Computed values

an interstitial H2 molecule in amorphous InGaZnO4 (cooled at 3 K/ps) (mean over sites beside voids) was studied in HISS + transition-state theory with r2SCAN prefactors (remark: a learned potential made the glass; not checked against measurements), where its log10 of the per-second rate of H2 relocation over the lowest barrier, 0 charge state, 100 °C equals -0.1, its log10 of the per-second rate of H2 relocation over the lowest barrier, 0 charge state, 250 °C equals 3.4 and its log10 of the per-second rate of H2 relocation over the lowest barrier, 0 charge state, 400 °C equals 5.4.